Computed values

PbCd5O4(BO3)2 (space group Pnma) by r2SCAN → density 6.94 g/cc, formation energy ΔEcp relative to the most competing phases 1 meV/atom, atomization energy per atom 4.35 eV per atom
rhombohedral Al₂GeSe₄ (space group R3̄m, No. 166) by DD-RSH-CAM with spin-orbit coupling → calculated E_gap 1.7 eV
Nb9C3P5SBr (space group P3m1), (0001) surface by r2SCAN+D4 → E_surf 0.2 J m⁻²
rhombohedral TlCuO₂ (space group R3̄m, No. 166) by r2SCAN → atomic volume 15 Å³ per atom
TiWFe4BeSi (space group I41md), (100) surface, no spin by r2SCAN → E_surf 3.5 J m⁻²
orthorhombic HgBeF₄ (space group Pmn2₁, No. 31) by r2SCAN → net magnetization 0.0 μ_B/atom
tetragonal CaAg₂GeSe₄ (space group I4̄2m, No. 121) by HSE06 → calculated E_gap 1.7 eV
Bi2Ga4O9 (space group Pbam), (010) surface by band alignment in G0W0 (on r2SCAN's bands) (remark: about 0.8 eV less on a face of like energy; the crystal distorts in a learned potential) → IP (G0W0) 7.34 eV, one-shot GW electron affinity at the most stable facet 2.57 eV
tetragonal MnTiO₄ (space group P4/m, No. 83) by r2SCAN+U, with faces that a learned potential relaxed and DFT didn't → E_form of a 5 nm particle from MLFF-relaxed slabs not re-relaxed in DFT -2.442 eV per atom
(110)-oriented orthorhombic Os₂GeSi₂ surface (space group Pbcn, No. 60) by r2SCAN (remark: may be polar) → E_surf 1.9 J m⁻²
Na3Ga3Sb4O12 (space group I-43d) by r2SCAN → atomic volume 18 Å³ per atom
monoclinic Ag₂CdGeS₄ (space group Pc, No. 7) by HSEsol → net magnetization 0.0 μ_B/atom